Computed values

With TM, we obtain for rhombohedral BaIrRh2In4 (R-3m, #166) (remark: doubtful: it includes the strain energy of another functional's geometry) a formation energy from the elements of -0.35 eV/atom.